{"formula": "Ru4CuNi", "sg": "P-3m1", "case": "1 + 1 superlattice", "xc": "PET-OMat-S (machine-learned potential)", "bulk modulus B [GPa]": 228}
{"formula": "Ru4Ir2CoNi", "sg": "Pmmn", "case": "2:2 superlattice", "xc": "MACE-MPA-0 (machine-learned potential)", "bulk modulus B [GPa]": 312}
{"formula": "LaScTaNbO8", "sg": "Cm", "case": "1:1 superlattice", "xc": "SevenNet-l3i5 (machine-learned potential)", "bulk modulus B [GPa]": 80}
{"formula": "MoWGe2Si2", "sg": "C2/m", "case": "2:2 superlattice", "xc": "PET-OMat-S (machine-learned potential)", "bulk modulus B [GPa]": 181}
{"formula": "MnFeCo", "sg": "I4mm", "xc": "MEAM (force field)", "bulk modulus B [GPa]": 175}
{"formula": "Pt3PdSi2Ge2", "sg": "P1", "case": "2 + 2 superlattice", "xc": "PET-OMat-S (machine-learned potential)", "bulk modulus B [GPa]": 146}
{"formula": "Hf2ZrCBN", "sg": "Pc", "case": "2:2 superlattice", "xc": "PET-OMat-S (machine-learned potential)", "bulk modulus B [GPa]": 210}
{"formula": "PbGeSn2S2Se2", "sg": "P4/mmm", "case": "1 + 1 superlattice", "xc": "PET-OMat-S (machine-learned potential)", "bulk modulus B [GPa]": 53}
{"formula": "NiCuAl", "sg": "I4mm", "xc": "MACE-MPA-0 (machine-learned potential)", "bulk modulus B [GPa]": 145}
{"formula": "MnPtTeSe", "sg": "Pmma", "case": "1 + 1 superlattice", "xc": "PET-OMat-S (machine-learned potential)", "remark": "not the ground state; doubtful: it relaxed to a cell whose proportions differ from the given one's by over 8%", "bulk modulus B [GPa]": 34}
{"formula": "AgAuYTlO4", "sg": "P-6m2", "case": "2:2 superlattice", "xc": "SevenNet-0 (machine-learned potential)", "bulk modulus B [GPa]": 95}
{"formula": "LaTeF", "sg": "P63mc", "xc": "PET-MAD-S 1.6 (machine-learned potential)", "bulk modulus B [GPa]": 51}